Calculated properties

A surface Ga atom (bonded to 3 N, and to Mo of the adsorbate; level with the adsorbate-free surface's top heavy atom) beside intact adsorbed Mo(CO)6 on clean (10-10) surface of GaN (adsorption density 1.01 nm⁻²) was studied in r2SCAN+rVV10, where its shortest Ga–N bond equals 1.91 Å, its d_max(Ga–N) equals 1.96 Å and its bond length between surface Ga and adsorbate Mo equals 2.96 Å.